Computed values

We ran DFT (r2SCAN) on Sc₃MgPt₄ in No. 123 and found that its elastic constant C11 is 214 GPa, its elastic constant C12 is 90.9 GPa, its elastic constant C13 is 129 GPa, its elastic constant C33 is 170 GPa, its elastic constant C44 is 59.8 GPa and its elastic constant C66 is 23.9 GPa.
When C₇H₆Cl₂O₃S in No. 2 is calculated with r2SCAN+rVV10, the elastic constant C44 is 10.1 GPa, the elastic constant C55 is 5.3 GPa, the elastic constant C66 is 5.4 GPa, the elastic constant C14 is 1.4 GPa, the elastic constant C15 is 2.5 GPa and the elastic constant C16 is 0.4 GPa.